Calculated properties

With r2SCAN meta-GGA, we obtain for a (100)-oriented Ge$_5$Si$_{11}$ surface [Cm] (Ge$_2$Si$_2$ termination above GeSi$_3$ and GeSi$_3$, from the bulk band edges) an electron affinity of 4.16 eV.

With HSE06 hybrid DFT, we obtain for a (01$\bar{1}$)-oriented CaGeO$_3$ wollastonite surface (O termination above 2 O, from the bulk band edges) an electron affinity of 2.82 eV.

With r²SCAN+U, we obtain for a (100)-oriented Fe$_2$MgO$_4$ surface [Cmcm] (Fe2MgO4 termination above Fe2MgO4, from the bulk band edges) an electron affinity of 4.32 eV.

With r²SCAN+U, we obtain for a (010)-oriented MnMgBaF$_7$ surface [P2$_1$/c] (F termination above F (out of 3 F), 2 F (out of 3 F) and Mg, from the bulk band edges) an electron affinity of 6.42 eV.

With r2SCAN meta-GGA, we obtain for the (001) surface of BaNb2O6 [Pmma] (ending in half a plane of O over O, from the bulk band edges) an electron affinity of 4.57 eV.

With r²SCAN+rVV10, we obtain for the (100) surface of Cd3Tl2Sb3 [C2/m] (ending in TlSb over Tl, from the bulk band edges) an electron affinity of 3.79 eV.

With HSE06 hybrid DFT, we obtain for the (11-20) surface of SrYSi4N7 [P63mc] (ending in N (out of SiN2) over SiN (out of SiN2) and SrYSi2N3, from the bulk band edges) an electron affinity of 2.45 eV.

Calculations on the (011) face of In(SeO₃)(OH) [P1̄] (SeO (out of SeO₂) termination above O, O (out of SeO₂) and InO, from the bulk band edges) with HSE06 hybrid DFT yield an electron affinity of 2.69 eV.

Calculations on a (100)-oriented Cu$_3$V$_2$O$_{11}$ surface [C2/m] (2 O termination above 4 Cu, from the bulk band edges) with r2SCAN meta-GGA yield an electron affinity of 6.20 eV.

Calculations on a (100)-oriented Zn$_4$CdSe$_4$S surface [Imm2] (Zn4CdSe4S termination above Zn4CdSe4S, from the bulk band edges) with r2SCAN meta-GGA yield an electron affinity of 4.24 eV.

With r2SCAN meta-GGA, we obtain for a (110)-oriented Ti$_2$Gd$_2$O$_7$ surface [Fd$\bar{3}$m] (a half-occupied layer of GdTi termination above 2 O, from the bulk band edges) an electron affinity of 2.96 eV.

Calculations on the (010) surface of BaY4Si5O17 [P21/m] (ending in half a plane of O over O and Y, from the bulk band edges) with HSE06 hybrid DFT yield an electron affinity of 1.33 eV.

With r2SCAN meta-GGA, we obtain for a (001)-oriented CuTi$_2$O$_{10}$P$_2$ surface [P2$_1$/c] (Ti termination above O, from the bulk band edges) an electron affinity of 4.04 eV.

With r2SCAN meta-GGA, we obtain for a (01$\bar{1}$2)-oriented palmierite-type V$_2$Ba$_3$O$_8$ surface (O termination above Ba, from the bulk band edges) an electron affinity of 1.89 eV.

With HSE06 hybrid DFT, we obtain for a (011)-oriented ThSe$_2$ surface [Pnma] (Se termination above Se and Th, from the bulk band edges) an electron affinity of 4.51 eV.

Calculations on a (110)-oriented alpha-MgSO$_4$ surface (a half-occupied layer of Mg termination above O, from the bulk band edges) with r2SCAN meta-GGA yield an electron affinity of 0.96 eV.